Computed values

When triclinic C₃₀H₃₄ in P1̄ is calculated with r2SCAN+rVV10 shifted to the HSE06 gap, the refractive index at 589 nm in a direction 17° from the a axis is 1.58, the refractive index n at 35° from [010] (λ = 589 nm) is 2.08 and the refractive index at 51° from [001] at a wavelength of 589 nm is 2.93.